DFT results

- Y6Ge2SbSe3 (P-1, triclinic), S replacing Se (S_Se) (site 2 of 2), 1/12 substitution: HSE12s DOS within ~0.4 eV of EF 0.191 states/eV per atom
- TaIrSi (Pnma), Pb substituting for Ir, 1 in 8: HSEsol DOS within ~0.4 eV of EF 0.297 states/eV per atom
- Pd4Au4Bi (C2/m, monoclinic): HISS DOS within ~0.4 eV of EF 0.269 states/eV per atom
- Ti4TaGe3 (I4/mcm, tetragonal), neutral vacancy on the Ti sublattice (V_Ti), 32-atom simulation cell: GGA-PBEsol DOS within ~0.4 eV of EF 0.830 states/eV per atom
- MoNi2Si3 (Pmc2_1, orthorhombic), neutral vacancy on the Ni sublattice (V_Ni) (next to 3 Mo, 2 Ni and 5 Si), 24-atom simulation cell: vdW-DF-cx DOS within ~0.4 eV of EF 0.308 states/eV per atom
- PtPdF5 (C2/c, monoclinic), Ni replacing Pt (Ni_Pt), 1/4 substitution: GGA-PBEsol DOS within ~0.4 eV of EF 0.390 states/eV per atom, spin polarisation near the Fermi level -3.26 %, net spin magnetisation per cell 1.975 μB, maximum local spin moment 1.530 μB
- TiMn2Ge (Fm-3m, cubic): r²SCAN (remark: doubtful) DOS within ~0.4 eV of EF 0.581 states/eV per atom, spin polarisation near the Fermi level -12.90 %, maximum local spin moment 3.189 μB
- Zr6NiCl15 (Im-3m, cubic): BEEF-vdW DOS within ~0.4 eV of EF 0.378 states/eV per atom
- La6Al7 (R-3m, rhombohedral): DFT-LDA DOS within ~0.4 eV of EF 0.679 states/eV per atom
- Hf2TaS4Se2 (P-1, triclinic), Sb replacing Se (Sb_Se), 1/8 substitution: HSE12s DOS within ~0.4 eV of EF 0.187 states/eV per atom
- BaZnIn3 (I4mm, tetragonal), Hg replacing Zn (Hg_Zn), 1/5 substitution: r²SCAN DOS within ~0.4 eV of EF 0.352 states/eV per atom
- TiSi2 (P3_212, trigonal), Ni replacing Si (Ni_Si), 1/18 substitution: HSE DOS within ~0.4 eV of EF 0.391 states/eV per atom